Calculated properties

formula  system  theory  remark  result
clean (110) surface of molybdenum  band of the antisymmetric C-H stretch of CH3 bonded to C (mixed with the C-H stretch of CH bonded to two C and two Mo; one mode per cell) at the reacting site after the step Pt(MeCp)Me3 → Pt(MeCp)Me2* + Me*, in-plane cell area of 1.1 nm²  PBEsol  such values missed their lab check in r2SCAN+rVV10; other bonds also changed, which the equation doesn't show; the product may have lower forms  harmonic wavenumber 3015 cm-1
slab of Pca2_1 Hf0.5Zr0.5O2(111) in contact on both sides with the (111) surface of short-circuited iridium electrodes  6 cation planes thick, ordered alloy, fcc Ir strained to fit the film, abrupt single-domain model, polarization counted from cubic fluorite, with 1 O added for each outermost cation at its top interface, polarized away from the top interface  r²SCAN+rVV10  the same calculation in HSE06 missed its lab check  electron barrier (interface that the polarization points away from) 3.30 eV; electron barrier (interface that the polarization points toward) 2.35 eV; hole barrier (interface that the polarization points away from) 1.22 eV; hole barrier (interface that the polarization points toward) 2.17 eV